DFT results

DFT (r2SCAN) gives the (N_O–V_In) defect complex in InGaZnO4 (P2/m) (cation-ordered supercell, global-minimum configuration found per charge state) (remark: the supercell may bias an open shell's anisotropy; not checked against measurements) a minimum eigenvalue of the elastic dipole tensor P(q = +1), electron chemical potential at the VBM (positive for a defect that expands the host) of -4.5 eV, a middle eigenvalue of the elastic dipole tensor, charge state +1, EF at the valence band maximum (positive for lattice expansion) of 6.2 eV and a maximum eigenvalue of the elastic dipole tensor Pij for q = +1 and EF = E_VBM (positive = expansive) of 11.8 eV.